Simulation summary

Calculations on the gas-phase protolysis Ir(EtCp)(CO)2 + N2H4 → Ir(NH2NH)(CO)2 + EtCpH (EtCpH: 1-ethylcyclopentadiene) with r2SCAN-D4//ωB97X-D3(BJ) (remark: the same calculation in ωB97M-V missed its lab check on activation energies; the saddle lies below the separated products) yield an enthalpy of activation at 298 K (singlet pathway, from separated reactants) of 73.3 kJ/mol.
With transition-state theory on ωB97M-V//r2SCAN+rVV10, we obtain for the reaction C2H5* + H* → C2H6(g) (recombinative desorption) at two bonded surface atoms (Ga-C2H5 and As-H) on otherwise unpassivated GaAs(110) surface (1.35 nm² cell) (remark: r2SCAN+rVV10 missed its lab check on barriers; a higher saddle may lie on the way) a log10 of k in 1/s for the activated step at a temperature of 400 °C of 0.3, a log10 of k in 1/s for the activated step at a temperature of 550 °C of 2.6 and a log10 of k in 1/s for the activated step at a temperature of 700 °C of 4.2.
Calculations on Ca on Ga's site next to a vacancy of Ga in wurtzite GaN in P63mc (net spin 2 μB at charge +2 and 1 μB at charge +1) with DFT-HSE06 (remark: the same atoms are lower as another defect; such values missed their lab check) yield a Franck–Condon relaxation energy in charge state +2 after a vertical transition from charge state +1 of 0.67 eV, a Huang–Rhys factor in charge state +2, starting from the geometry of charge state +1 of 19, an effective mode energy in charge state +2, one-dimensional +2/+1 configuration coordinate of 31 meV, a Franck–Condon relaxation energy in charge state +1 after a vertical transition from charge state +2 of 0.62 eV, a Huang–Rhys factor in charge state +1, starting from the geometry of charge state +2 of 17 and an effective mode energy in charge state +1, one-dimensional +2/+1 configuration coordinate of 31 meV.
Calculations on Hf substituting for Si neighboring C substituting for Si in alpha-quartz SiO2 in P3221 (charge +1, spin 1/2, about C1 symmetry) with DD-PBE0 on HSE06 geometries yield a total spin-up minus spin-down population of the C atoms of 0.00 electrons, a total spin-up minus spin-down population of the Hf atoms of 0.00 electrons, a total spin-up minus spin-down population of the O atoms of 1.01 electrons and a total spin-up minus spin-down population of the Si atoms of -0.01 electrons.